{"compound": "Hg2Zn3Se3Te2", "space_group": "R3m", "system": "(11-20) surface, 6.3 Å film", "method": "r²SCAN", "average nearest-neighbour interatomic distance [angstrom]": 2.521, "slab thickness between the outermost nuclei [angstrom]": 5.184, "smallest interatomic separation [angstrom]": 2.404}
{"compound": "AlAuTi (11-20) surface", "space_group": "P-6m2", "system": "film thickness 10.9 Å", "method": "r²SCAN", "average nearest-neighbour interatomic distance [angstrom]": 2.634, "slab thickness between the outermost nuclei [angstrom]": 9.062, "smallest interatomic separation [angstrom]": 2.472}
{"compound": "ZnMoF6", "space_group": "C2/m", "system": "sheet, 2 layers", "method": "r2SCAN+rVV10", "average nearest-neighbour interatomic distance [angstrom]": 1.966, "height difference Δz between the highest and lowest atoms [angstrom]": 6.501, "mean interlayer spacing ⟨d⟩ [angstrom]": 4.052}
{"compound": "InGeTe3", "space_group": "P21/m", "system": "(100) surface, 11.1 Å film", "method": "GGA-PBEsol", "average nearest-neighbour interatomic distance [angstrom]": 2.749, "slab thickness between the outermost nuclei [angstrom]": 9.820, "smallest interatomic separation [angstrom]": 2.655}
{"compound": "Ga2Al2N3P", "space_group": "R3m", "system": "(11-20) surface, 6.5 Å film", "method": "r²SCAN", "average nearest-neighbour interatomic distance [angstrom]": 1.908, "slab thickness between the outermost nuclei [angstrom]": 6.436, "smallest interatomic separation [angstrom]": 1.804}
{"compound": "N2PU2 (11-20) surface", "space_group": "P-3m1", "system": "film thickness 5.6 Å", "method": "GGA-PBEsol", "average nearest-neighbour interatomic distance [angstrom]": 2.272, "slab thickness between the outermost nuclei [angstrom]": 3.716, "smallest interatomic separation [angstrom]": 2.129}
{"compound": "C3Cr2Ti2 (001) surface", "space_group": "C2/m", "system": "film thickness 14.4 Å", "method": "r²SCAN", "remark": "doubtful", "average nearest-neighbour interatomic distance [angstrom]": 1.991, "slab thickness between the outermost nuclei [angstrom]": 13.05}
{"compound": "Bi2PdSn3Sr3", "system": "slab model of the (10-10) surface, thickness ≈ 14 Å, indices referred to the ordered cell, Eu substituted for the outermost Sr", "method": "GGA-PBEsol", "average nearest-neighbour interatomic distance [angstrom]": 3.003, "height difference Δz between the highest and lowest atoms [angstrom]": 12.10, "separation between a replacement atom and the closest atom in the rest of the thin film [angstrom]": 2.981}
{"compound": "MoRhTaTi (110) surface", "space_group": "F-43m", "system": "film thickness 6.6 Å", "method": "r²SCAN", "average nearest-neighbour interatomic distance [angstrom]": 2.660, "slab thickness between the outermost nuclei [angstrom]": 4.403, "smallest interatomic separation [angstrom]": 2.633}
{"compound": "Ag2AsS3 (010) surface", "space_group": "Imm2", "system": "film thickness 22.8 Å", "method": "r²SCAN", "average nearest-neighbour interatomic distance [angstrom]": 2.341, "slab thickness between the outermost nuclei [angstrom]": 20.84, "smallest interatomic separation [angstrom]": 2.189}
{"compound": "AgCu (110) surface", "space_group": "P4/mmm", "system": "film thickness 4.1 Å", "method": "r²SCAN", "average nearest-neighbour interatomic distance [angstrom]": 2.577, "slab thickness between the outermost nuclei [angstrom]": 2.523, "smallest interatomic separation [angstrom]": 2.439}
{"compound": "Mg2C", "space_group": "Fm-3m", "system": "(110) surface, 3.8 Å film", "method": "r²SCAN", "average nearest-neighbour interatomic distance [angstrom]": 2.215, "slab thickness between the outermost nuclei [angstrom]": 1.895, "smallest interatomic separation [angstrom]": 2.215}